Simulation summary

1. Cs<sub>3</sub>HBr<sub>2</sub>(11-20) (#187), 7.3 Å slab: PBE EA 1.27 eV
2. thorium silicate(110) (#141), 5.0 Å slab: r2SCAN EA 2.71 eV